Formula  Space group  Case  Functional  Theoretical electronic band gap [eV]  experimental value
(100) CaRuAsF surface  P4/nmm, No. 129  slab thickness = 6.0 Å  PBEsol+DMFT  0.00  -
MgYScAl  F-43m  -  HSE06 hybrid DFT  0.00  -
La6In2Al  P-62m, No. 189  -  HSE12s  0.00  -
Cu2HgGeS2Se2  Fmm2  -  HSE06 hybrid DFT  0.85  -
LiZnCl3  Cmc21  sheet, 2 layers  HSE06+D3(BJ)  6.13  -
In2Hf2O7  C2/m, No. 12  -  DFT (PBEsol)  2.62  -
(110) MgScZr2 surface  Pmm2, No. 25  slab thickness = 5.1 Å  HSE06 hybrid DFT  0.00  -
1T-palladium diselenide  -  -  HSE03  0.00  PdSe2 (distorted pyrite-type orthorhombic, Pbca): band gap 0.4 eV